We ran r²SCAN on Br_S in orthorhombic CsLiFeS2 (Cmme) (1/12 substitution) and found that its lattice constant a is 5.769 Å, its lattice constant b is 14.06 Å, its lattice constant c is 5.894 Å, its mean distance from the doped site to its 4 nearest neighbours is 2.744 Å and its change in volume per atom is 2.300 %.
We ran PBEsol on neutral V_Zn (site 1 of 2) in monoclinic K2Zn3O4 (C2/c) (simulation box of 36 atoms) (remark: doubtful: the moment doesn't fit the electron count, so bands are partly filled on this k-mesh) and found that its calculated widest gap near the Fermi level is 1.739 eV and its calculated gap between filled and empty levels is 0.000 eV.
When neutral Mo_i in tetragonal Fr2MoOCl5 (I4mm) (simulation box of 36 atoms) is calculated with r²SCAN, the calculated widest gap near the Fermi level is 0.568 eV and the calculated gap between filled and empty levels is 0.000 eV.
When As_Se (next to 1 Cd and 3 Mg) in trigonal MgCdZnSe3 (P3m1) (1/12 substitution) is calculated with LDA (remark: doubtful: the moment doesn't fit the electron count, so bands are partly filled on this k-mesh), the net spin moment of the cell is 0.774 μB and the largest spin moment on one atom is 0.481 μB.
When Lu_Ca in orthorhombic BaCaZnP2 (Cmc2_1) (1/12 substitution) is calculated with PBEsol, the calculated widest gap near the Fermi level is 0.446 eV and the calculated gap between filled and empty levels is 0.000 eV.
When neutral V_Pd in tetragonal Y2PdAg (P4/mmm) (32-atom supercell, referenced to the pure elements) is calculated with r²SCAN, the formation energy is 2.25 eV.
We ran LDA on the (101) surface of ZrTa2Al4 (I4/mmm) (12.6 Å film) (remark: doubtful: it includes the strain energy of another functional's geometry) and found that its surface energy is 2.16 J/m².
We ran HSE06 on a sheet of In2GaTeSe2 (remark: doubtful) and found that its ionization energy is 5.97 eV.